Computed values

compound & space group & system & functional & remark & highest zone-center phonon [cm⁻¹] \\
\hline
Ti$_{2}$BN & No. 63 & [100]–[010] shear strain: +2.25% & DFT (PBEsol) & without LO-TO splitting & 843 \\
Ti$_{3}$ZnAl$_{2}$ & No. 123 & - & HSE06 hybrid DFT & without LO-TO splitting & 308 \\